First-principles data

Fe(SeO3)2 (space group P21/c) | r²SCAN+U | bulk modulus 28 GPa
Hf2Ta2Pd (space group I4/mmm) | r2SCAN | reflectance (450 nm) 55 % | reflectance (550 nm) 57 % | reflectance (633 nm) 55 % | reflectance (650 nm) 55 %
Rb3IrO4 (space group I4/mmm) | r2SCAN | cohesive energy with spin-orbit coupling 3.87 eV/atom
Sc3IrPd2Al3 (space group P-62m) | r2SCAN | mean Bader charge (Sc) 1.60 e | mean Bader charge (Ir) -4.31 e | mean Bader charge (Pd) -2.47 e | mean Bader charge (Al) 1.49 e
La2SeSF2 (space group P4mm) | r2SCAN | energy above hull 14 meV/atom | cohesive energy 5.90 eV/atom | density 5.94 g/cm³
CoAlF5 (space group C2/m) | r²SCAN+U | magnetic moment 0.00 μB/atom
Y2Sc2Sn2C (space group I4/mmm) | r2SCAN | resistivity times mean free path along worst axis 444 ×10⁻¹⁶ Ω m²
Ni3Rh4Si (space group I4/mmm) | r2SCAN | volume 12.4 Å³/atom
RbMnPdCl6 (space group Cm) | r²SCAN+U+rVV10 | electron effective mass 0.17 m_e
PbSnS2 (space group Pmc21) | r²SCAN+rVV10 | electron mass within layers 0.20 m_e | electron density of states mass 0.40 m_e | effective density of conduction states at 300 K 6.3e+18 per cm³ | distance to the next conduction band 0.69 eV | hole mass 0.54 m_e | hole mass within layers 0.42 m_e
C10H14N3O8P (space group P-1) | r²SCAN+rVV10 | electron density of states mass 14 m_e | effective density of conduction states at 300 K 1.3e+21 per cm³ | distance to the next conduction band 0.22 eV | hole mass 39 m_e | hole density of states mass 16 m_e | effective density of valence states at 300 K 1.6e+21 per cm³
Rb2AgCoO4 (space group Amm2) | r²SCAN+U | energy above hull 21 meV/atom | density 4.08 g/cm³
MgZrIn (space group Amm2) | r2SCAN | absorption of a small sphere in water (400 to 700 nm) 14 μm²/μm³ | absorption of a small sphere in water (700 to 1350 nm) 6.4 μm²/μm³
CsAsPo2 (space group R-3m) | r²SCAN+rVV10 | electron effective mass 0.06 m_e
AgSn2 (space group I4/mcm) | r2SCAN (remark: metallic, and in good metals electrons carry most of the heat) | electronic thermal conductivity by Wiedemann Franz at 300 K (PBEsol) 40 W/(m K) | bulk over shear modulus 5.95 | longitudinal sound speed 3.13 km/s | transverse sound speed 1.16 km/s | mean sound speed 1.32 km/s | Debye temperature 136 K | minimum lattice thermal conductivity 0.37 W/(m K)
Ta2Co2GaSb (space group I-42d) | r2SCAN | electrons per atom (filled shells, Ta 5d) 4.0 | band centre from the valence band top (filled shells, Ta 5d) -2.07 eV | electrons per atom (filled shells, Co 3d) 8.0 | band centre from the valence band top (filled shells, Co 3d) -1.62 eV | electrons per atom (filled shells, Ga 4s) 1.2 | band centre from the valence band top (filled shells, Ga 4s) -6.55 eV
Bi2HgNpO8 (space group Cmmm) | r2SCAN | plasma frequency 1.98 eV | rms Fermi velocity 3.99 ×10⁵ m/s | resistivity times mean free path 50.1 ×10⁻¹⁶ Ω m² | lowest plasma frequency 1.73 eV | highest plasma frequency 2.29 eV | resistivity times mean free path along best axis 40.3 ×10⁻¹⁶ Ω m²
Tl4OSe (space group P21/m) | r²SCAN+rVV10 | mean Bader charge (Tl) 0.51 e | mean Bader charge (O) -1.17 e | mean Bader charge (Se) -0.89 e
Ca6Pt3Ag (space group P21/m) | r2SCAN | field gradient Vzz (Ag) -7.96 ×10²¹ V/m² | field gradient's asymmetry (Ag) 0.52
Sr4Ca4Mn7TiO24 (space group Cm) | r²SCAN+U | density 5.11 g/cm³
CsGdHgSe3 (space group Cmcm) | r²SCAN+rVV10 | bulk modulus 28 GPa
CaBi2SnO8 (space group Cmmm) | r2SCAN | quadrupole coupling size (Bi) 288 MHz | highest NQR line (Bi) 46.5 MHz | field gradient Vzz (Sn) 11.9 ×10²¹ V/m² | field gradient's asymmetry (Sn) 0.20
K2Li2HfSe4 (space group C2/m) | r2SCAN | shear modulus 22.0 GPa | Young's modulus 54.4 GPa | Poisson ratio 0.24 | density 4.47 g/cm³ | hydrostatic bulk modulus 34.1 GPa | universal anisotropy index 0.57
Bi2Cu5B4O14 (space group P-1) | r2SCAN | field gradient Vzz (Bi) -66.8 ×10²¹ V/m² | field gradient's asymmetry (Bi) 0.21 | quadrupole coupling size (Bi) 682 MHz | highest NQR line (Bi) 113 MHz